First-principles data

When rutile-type molybdenum dioxide (fixed PtO2 cell) is calculated with DFT-PBEsol, the magnetic moment is 0.6 Bohr magnetons per atom. When D03 Fe3Ga in Fm-3m (spins ferromagnetic) is calculated with TPSS, the magnetic moment is 1.5 Bohr magnetons per atom.